Computed values

DFT-LDA predicts that an arsenic substitutional on selenium (As_Se) (site 2 of 3) in a sheet of antimony(III) selenide (8.33% As substitution) has a workfunction of 5.00 eV.
GGA-PBEsol predicts that monoclinic Hf₄ZrSc₃Si₄Ge₄ (Cm) has a theoretical density of 7.940 g/cm³, an average nearest-neighbor distance of 2.605 Å, an a-axis length of 10.56 Å, a unit-cell parameter b of 7.496 Å, a unit-cell parameter c of 7.098 Å and an interaxial angle β in the conventional cell of 90.12 deg.